| formula | symmetry | case | method | remark | WF shift vs. the pristine surface [eV] |
|---|---|---|---|---|---|
| Cu (copper) | Fm3̄m, cubic | solute element Mo at the (111)-oriented free surface, (332) vicinal, no reconstruction, step B (close-packed, triangular microfacet), 11.7 Å terraces, Mo_ad on the terrace, 1 Mo/7.6 Å of step | PBEsol | converged only to about 0.04 eV | -0.57 |